Calculated properties

compound	symmetry	theory	remark	magnetic moment [μB/atom]
LaVAl2 intermetallic	C2/m	r²SCAN	-	0.05
Ti9SnSi2C6	P-3m1	r²SCAN	-	0.00
Hf5Ti2B2 (hafnium titanium boride)	C2/m	r²SCAN	-	0.00
NiAl3O6 (nickel aluminum oxide)	P1	r²SCAN	the magnetic order is undecided	0.10
Al5RuO9	P321	r²SCAN	-	0.00
Ti4Ni2C (titanium nickel carbide)	Fd-3m	r²SCAN	-	0.00
BiNbO3(O2)	P21/m	r²SCAN+rVV10	-	0.00
CsRbPa2Te6	Fm-3m	r²SCAN	-	0.00
AlOI	Pca21	r²SCAN+rVV10	-	0.00
CsLiMgH4	Cm	r²SCAN	-	0.00
CeCoB4 (cerium cobalt boride)	Pbam	r²SCAN	-	0.00
Rh3SbTe5	Pmn21	r²SCAN+rVV10	-	0.00
Zr4PtGa3 intermetallic	Imm2	r²SCAN	-	0.00
Fe3GaO6 (iron gallium oxide)	R3	r²SCAN+U	-	0.50
Na4FeOsW2O12	P-1	r²SCAN+U	-	0.00
VPd6Sn intermetallic	P4/mmm	r²SCAN	-	0.00